## PdMg6 (space group Cmcm)
r2SCAN meta-GGA results
(ρλ)_max (worst transport axis): 17.8 ×10⁻¹⁶ Ω m²

## Tl2Ca2US6 (space group C2/m)
r2SCAN+rVV10 results
average volume of thallium atoms by Bader partitioning: 31.0 Å3
average volume of calcium atoms by Bader partitioning: 13.4 Å3
average volume of uranium atoms by Bader partitioning: 17.3 Å3
average volume of sulfur atoms by Bader partitioning: 31.6 Å3

## Ni4Cu3BiO12 (space group Im-3)
HSE06 hybrid DFT results
highest Ni on-site moment magnitude within atom-centered spheres: 1.16 μ_B
highest Cu on-site moment magnitude within atom-centered spheres: 0.11 μ_B

## Ti6IrP2 (space group P-62m)
r2SCAN meta-GGA results
V/N: 15.4 Å3/atom